DD-RSH-CAM + a hydrogenic model with r²SCAN's band mass predicts that $\mathrm{I_{As}}$ in zinc-blende indium(III) arsenide (remark: spin-orbit coupling matters here, and is left out; this method missed its lab check) has a transition level ε(2+/+) measured from the VBM of 0.52 eV, a transition level ε(2+/+) measured down from the CBM of 0.01 eV, a transition level ε(+/0) measured from the VBM of 0.53 eV and a donor ionization energy (+/0) of 0.00 eV.
HSE06 predicts that Os on C's site in C [Fd-3m] (net spin 0 μB at charge 0 and 1 μB at charge -1) has an acceptor ionization energy (0/-) of 5.07 eV and a transition level ε(0/-) measured down from the CBM of 0.22 eV.
DD-r²SCAN gives $\mathrm{Ir_{Zr}}$ in monoclinic zirconium dioxide (ground-state structure at each charge state q) (remark: not checked against measurements) an acceptor ionization energy (0/-) of 3.00 eV, a ∂(ε(0/-1) − E$_{VBM}$)/∂P of 17 meV/GPa and a pressure derivative of the (0/-1) level depth below the conduction-band minimum of -15 meV/GPa.
DD-r²SCAN gives the $\mathrm{F_{O}}$–$\mathrm{v_{La}}$ complex in hexagonal lanthana (ground-state structure at each charge state q) (remark: not checked against measurements) a transition level ε(2-/3-) measured from the VBM of 5.74 eV, a ∂(ε(-2/-3) − E$_{VBM}$)/∂P of 10 meV/GPa and a pressure derivative of the (-2/-3) level depth below the conduction-band minimum of -7 meV/GPa.
r²SCAN with HSE06 band edges predicts that interstitial W in YAG (Y3Al5O12) [Ia-3d] (remark: a lower state may be missing; spin-orbit coupling matters here, and is left out; less sure for a partly filled d or f shell; an unsure finite-size correction; the host's gap may be too narrow) has a transition level ε(6+/5+) measured from the VBM of 1.38 eV, a transition level ε(6+/5+) measured down from the CBM of 4.87 eV, a transition level ε(5+/4+) measured from the VBM of 1.98 eV, a transition level ε(5+/4+) measured down from the CBM of 4.28 eV, a transition level ε(4+/3+) measured from the VBM of 3.26 eV and a transition level ε(4+/3+) measured down from the CBM of 3.00 eV.
r²SCAN+rVV10 predicts that freestanding 1T-SnS$_{2}$ monolayer with one O adatom (remark: the same atoms are lower as another defect; one charge is never the lowest in HSE06 (negative U); such values missed their lab check) has a transition level ε(2+/+) measured from the VBM of -0.07 eV, a transition level ε(2+/+) measured down from the CBM of 2.02 eV, an ε(+2/+1) vs. vacuum of -7.18 eV, a transition level ε(+/0) measured from the VBM of 0.02 eV, a donor ionization energy (+/0) of 1.93 eV and an ε(+1/0) vs. vacuum of -7.09 eV.
r²SCAN+rVV10 predicts that an adatom of C on free-standing monolayer 2H-MoSe2 (remark: the same atoms are lower as another defect; such values missed their lab check) has a transition level ε(2+/+) measured from the VBM of -0.28 eV, a transition level ε(2+/+) measured down from the CBM of 1.85 eV, an ε(+2/+1) vs. vacuum of -5.86 eV, a transition level ε(+/0) measured from the VBM of 0.50 eV, a donor ionization energy (+/0) of 1.07 eV and an ε(+1/0) vs. vacuum of -5.08 eV.
r²SCAN with HSE06 band edges + a hydrogenic model with r²SCAN's band mass gives F on S's site in zinc-blende CdS [F-43m] (remark: not converged with the cell's size; this method missed its lab check) a transition level ε(+/0) measured from the VBM of 2.08 eV and a donor ionization energy (+/0) of 0.03 eV. In experiments on CdS (P63mc), the defect level below the conduction band is 35.1 meV (for F, donor) and the defect level below the conduction band is 35.1 meV (for F, donor, S site).
HSE06 gives S on Mo's site in free-standing monolayer MoS2 (2H) under 4% biaxial tension (remark: such values missed their lab check) a transition level ε(+/0) measured from the VBM of -0.08 eV, a donor ionization energy (+/0) of 1.36 eV, an ε(+1/0) vs. vacuum of -6.23 eV, an acceptor ionization energy (0/-) of 1.19 eV, a transition level ε(0/-) measured down from the CBM of 0.10 eV and an ε(0/-1) vs. vacuum of -4.97 eV.
HSE06 gives F on O's site next to a vacancy of Si in alpha-quartz SiO2 [P3221] (in its lowest form at each charge) (remark: not checked against measurements) an acceptor ionization energy (0/-) of 3.60 eV.
HSE06 predicts that $\mathrm{P_{Si}}$ in hafnon (hafnium orthosilicate) (net magnetization 0 μB (q = +1), 1 μB (q = 0)) (remark: one charge is never the lowest (negative U)) has a transition level ε(+/0) measured from the VBM of 6.68 eV and a donor ionization energy (+/0) of 0.56 eV.
DD-r²SCAN gives the $\mathrm{O_{i}}$–$\mathrm{O_{i}}$ complex in α-aluminum oxide [R$\bar{3}$c, no. 167] (ground-state structure at each charge state q) (remark: not checked against measurements) a transition level ε(+/0) measured from the VBM of 2.40 eV, a ∂(ε(+1/0) − E$_{VBM}$)/∂P of 29 meV/GPa and a pressure derivative of the (+1/0) level depth below the conduction-band minimum of 21 meV/GPa.
r²SCAN with HSE06 band edges predicts that $\mathrm{Ni_{Hf}}$ in monoclinic hafnia (remark: less sure for a partly filled d or f shell; the host's gap may be too narrow; this method missed its lab check) has a transition level ε(2-/3-) measured from the VBM of 5.07 eV and a transition level ε(2-/3-) measured down from the CBM of 0.61 eV.
HSE06 predicts that interstitial Mn inside the layer in free-standing monolayer 2H-WSe2 (remark: the same atoms are lower as another defect; such values missed their lab check) has a transition level ε(+/0) measured from the VBM of 0.53 eV, a donor ionization energy (+/0) of 1.55 eV, an ε(+1/0) vs. vacuum of -4.94 eV, an acceptor ionization energy (0/-) of 1.75 eV, a transition level ε(0/-) measured down from the CBM of 0.33 eV and an ε(0/-1) vs. vacuum of -3.72 eV.
rev-vdW-DF2 gives the adsorbed O atom on suspended monolayer GeS with the puckered, black-phosphorus-like structure (remark: the same atoms are lower as another defect; one charge is never the lowest in HSE06 (negative U); such values missed their lab check) an acceptor ionization energy (0/-) of 1.62 eV, a transition level ε(0/-) measured down from the CBM of 0.04 eV and an ε(0/-1) vs. vacuum of -3.54 eV.
r²SCAN+rVV10 + SOC predicts that Al_S point defect in suspended monolayer 2H-WS$_{2}$ (remark: its spin or shape changed in this method; such values missed their lab check) has a transition level ε(+/0) measured from the VBM of 0.03 eV, a donor ionization energy (+/0) of 1.69 eV, an ε(+1/0) vs. vacuum of -5.70 eV, an acceptor ionization energy (0/-) of 1.19 eV, a transition level ε(0/-) measured down from the CBM of 0.52 eV and an ε(0/-1) vs. vacuum of -4.53 eV.
r²SCAN with HSE06 band edges gives $\mathrm{Si_{i}}$ in zinc-blende ZnSe [F$\bar{4}$3m, no. 216] (remark: a lower state may be missing; the guest may have taken a host atom's site; an unsure finite-size correction; the host's gap may be too narrow) a transition level ε(4+/2+) measured from the VBM of 0.55 eV and a transition level ε(4+/2+) measured down from the CBM of 1.87 eV.
r²SCAN+rVV10 on r²SCAN geometries gives an additional copper atom in the amorphous TeO$_{2}$ matrix (mean of per-cell minimum-energy sites) (remark: not checked against measurements; a learned potential made the glass) a transition level ε(2+/+) measured from the VBM of 1.27 eV and a transition level ε(+/-) measured from the VBM of 1.82 eV.
HSE06 predicts that N on O's site in amorphous In-Ga-Zn oxide (In:Ga:Zn = 2:2:1) (mean over 3 sites with 2 In + 1 Ga around the replaced O) (remark: a learned potential made the glass; not checked against measurements, and a related check on crystals missed) has a transition level ε(+/-) measured from the VBM of 1.81 eV.
dielectric-dependent range-separated hybrid r²SCAN gives a vacancy of Te in free-standing monolayer GaTe (remark: such values missed their lab check) a transition level ε(2+/+) measured from the VBM of 0.37 eV, a transition level ε(2+/+) measured down from the CBM of 2.47 eV, an ε(+2/+1) vs. vacuum of -5.72 eV, a transition level ε(+/0) measured from the VBM of 0.56 eV, a donor ionization energy (+/0) of 2.27 eV and an ε(+1/0) vs. vacuum of -5.52 eV.
DD-r²SCAN predicts that $\mathrm{N_{i}}$ in monoclinic gallium(III) oxide (spin state with total moment 0 μB for defect charge +3 and 1 μB for defect charge +2, metastable form of the defect at charge +3) (remark: the same atoms are lower as another defect) has a transition level ε(3+/2+) measured from the VBM of 1.73 eV and a transition level ε(3+/2+) measured down from the CBM of 3.81 eV.
HSE06 predicts that N on Ga's site in wurtzite GaN [P63mc] (net spin 1 μB at charge -1 and 2 μB at charge -2) (remark: the spin is unsure) has a transition level ε(-/2-) measured from the VBM of 2.67 eV and a transition level ε(-/2-) measured down from the CBM of 0.55 eV.
HSE06 predicts that $\mathrm{P_{Al}}$ in B3 aluminum antimonide (remark: spin-orbit coupling matters here, and is left out) has a transition level ε(2+/+) measured from the VBM of 0.33 eV, a transition level ε(2+/+) measured down from the CBM of 1.43 eV, a transition level ε(+/0) measured from the VBM of 0.73 eV, a donor ionization energy (+/0) of 1.03 eV, an acceptor ionization energy (0/-) of 1.60 eV and a transition level ε(0/-) measured down from the CBM of 0.16 eV.
r²SCAN with HSE06 band edges gives $\mathrm{Pt_{Ga}}$ in CuAu-ordered Ga$_{0.5}$Al$_{0.5}$As (ordered alloy) (remark: spin-orbit coupling matters here, and is left out; less sure for a partly filled d or f shell) a transition level ε(+/0) measured from the VBM of 0.45 eV, a donor ionization energy (+/0) of 1.40 eV, an acceptor ionization energy (0/-) of 0.88 eV, a transition level ε(0/-) measured down from the CBM of 0.96 eV, a transition level ε(-/2-) measured from the VBM of 1.52 eV and a transition level ε(-/2-) measured down from the CBM of 0.32 eV.